CsCl-type ThTe(110)/hexagonal LiO(11-20) junction by r2SCAN+rVV10 -> shortest nearest-neighbor distance across the interface 2.10 Å, dipole-induced potential shift at the interface 0.297 eV
cubic C(110)/cubic GaAs(110) junction, lattice match 2 by r2SCAN+rVV10 -> shortest nearest-neighbor distance across the interface 1.96 Å
fcc Au(111)/α-CdP₂(110) junction by r2SCAN+rVV10 -> shortest nearest-neighbor distance across the interface 2.40 Å, dipole-induced potential shift at the interface 0.992 eV
hexagonal Pt₂B(0001)/orthorhombic Si₂CN₄(100) junction by r2SCAN+rVV10 -> shortest nearest-neighbor distance across the interface 2.08 Å, dipole-induced potential shift at the interface -0.274 eV
perovskite Ti₃AlN(100)/cubic Li₂Te(111) junction, lattice match 2 by r2SCAN+rVV10 -> shortest nearest-neighbor distance across the interface 2.64 Å, dipole-induced potential shift at the interface 1.93 eV
Fm-3m Rh(111) on P-3m1 SrMg2N2(0001) by r2SCAN+rVV10 -> shortest nearest-neighbor distance across the interface 2.10 Å, dipole-induced potential shift at the interface 2.12 eV
cubic Fe(111)/rhombohedral Sb₂Te₂Se(0001) junction by r2SCAN+rVV10 -> shortest nearest-neighbor distance across the interface 2.66 Å, dipole-induced potential shift at the interface -0.318 eV
cubic LaZn(100)/orthorhombic SiSe₂(010) junction by r2SCAN+rVV10 -> shortest nearest-neighbor distance across the interface 2.84 Å, dipole-induced potential shift at the interface -1.65 eV
cubic VN(100)/rhombohedral CuInO₂(11-20) junction by r2SCAN+rVV10 -> shortest nearest-neighbor distance across the interface 1.89 Å, dipole-induced potential shift at the interface -0.143 eV
perovskite Ti₃AlN(110)/tetragonal MnF₂(100) junction by r2SCAN+rVV10 -> shortest nearest-neighbor distance across the interface 1.98 Å, dipole-induced potential shift at the interface -0.954 eV
α-Ta(110)/orthorhombic NaAlF₄(010) junction by r2SCAN+rVV10 -> shortest nearest-neighbor distance across the interface 2.82 Å, dipole-induced potential shift at the interface 1.79 eV
cubic VN(100)/rhombohedral RbHoS₂(10-14) junction, lattice match 2 by r2SCAN+rVV10 -> shortest nearest-neighbor distance across the interface 2.30 Å, dipole-induced potential shift at the interface 0.662 eV